DFT results

r²SCAN+rVV10 predicts that orthorhombic gallium telluride Ga2Te3 (space group Imm2, #44) has a calculated band gap of 0.52 eV. Measurements on Ga2Te3 (F-43m) find a band gap of 1.1 eV (298 K).
DFT-r2SCAN predicts that tetragonal BaCdBi2 intermetallic (space group I4/mmm, #139) has a volume of 34.4 Å³/atom.